We ran HSE06 ΔSCF on an O atom (bonded to 2 Si at 1.57 to 1.75 Å with an angle of 136°; 2.3 Å from the defect's centre; 3.1 Å into the amorphous SiO2 from the interface) at interstitial H (charge -1; 4.5 Å into the amorphous SiO2 from the interface) in a stack of SiO2 on Si0.75Ge0.25(001) strained to Si (remark: atoms' shifts narrowly missed their lab check; one small model of the interface; the alloy is an ordered stand-in) and found that its O 1s BE shift (reference: mean peak position inside the amorphous SiO₂, defect absent) is -2.71 eV.